Calculated properties

We ran PBEsol on LaAlTiO5 (space group C2/c) (under biaxial strain of +1.5% in the (001) plane) and found that its ΔE vs. the undeformed cell is 3.986 meV atom⁻¹ and its mean biaxial stress (tension positive) is 3.630 GPa.
We ran LDA on Cs2InBiI6 (space group Fm-3m) (+3% biaxial strain in the (111) plane, other dimensions held) and found that its ΔE vs. the undeformed cell is 9.119 meV atom⁻¹ and its mean biaxial stress (tension positive) is 0.950 GPa.
When LaAlS3 (space group R-3c) (-3% uniaxial strain along [1-100]) is calculated with r²SCAN, the ΔE vs. the undeformed cell is 4.703 meV atom⁻¹ and the axial stress under uniaxial loading (tensile positive) is -2.616 GPa.
When La4PdO7 (space group C2/m) (-3% strain applied along the [100] axis) is calculated with PBEsol, the ΔE vs. the undeformed cell is 7.594 meV atom⁻¹ and the axial stress under uniaxial loading (tensile positive) is -5.327 GPa.
When K4TlInCl6 (space group C2/m) (under biaxial strain of +1.5% in the (010) plane) is calculated with PET-OMAD-S (machine-learned potential), the ΔE vs. the undeformed cell is 1.353 meV atom⁻¹ and the mean biaxial stress (tension positive) is 0.461 GPa.
When Hg5STe4 (space group Imm2) (under biaxial strain of +1% in the (010) plane) is calculated with PET-OMAD-S (machine-learned potential), the ΔE vs. the undeformed cell is 1.337 meV atom⁻¹ and the mean biaxial stress (tension positive) is 0.649 GPa.
We ran MACE-MPA-0 (machine-learned potential) on Ta2RuPt (space group Cmmm) (+1.6% strain along [001], no Poisson relaxation) (remark: doubtful) and found that its ΔE vs. the undeformed cell is 4.021 meV atom⁻¹ and its axial stress under uniaxial loading (tensile positive) is 4.927 GPa.
When rocksalt zinc oxide (space group Fm-3m) (-1.5% strain applied along the [001] axis) is calculated with r²SCAN, the ΔE vs. the undeformed cell is 1.012 meV atom⁻¹ and the axial stress under uniaxial loading (tensile positive) is -2.267 GPa.
We ran PBEsol+D3(BJ) on Mg2Si (space group Fm-3m) (+2.4% uniaxial strain along [111]) and found that its ΔE vs. the undeformed cell is 4.648 meV atom⁻¹ and its axial stress under uniaxial loading (tensile positive) is 2.680 GPa.
We ran r²SCAN on Pb7SnS6Se2 (space group P2/m) (under biaxial strain of +3% in the (100) plane) and found that its ΔE vs. the undeformed cell is 15.10 meV atom⁻¹ and its mean biaxial stress (tension positive) is 2.923 GPa.
When Ta2V3W (space group R-3m) (under biaxial strain of +2% in the (11-20) plane) is calculated with r²SCAN+D3(BJ)-ATM, the ΔE vs. the undeformed cell is 12.96 meV atom⁻¹ and the mean biaxial stress (tension positive) is 6.539 GPa.
We ran PBEsol on Ag2CdSnTe4 (space group I-42m) (+2% uniaxial strain along [001]) and found that its ΔE vs. the undeformed cell is 0.922 meV atom⁻¹ and its axial stress under uniaxial loading (tensile positive) is 0.475 GPa.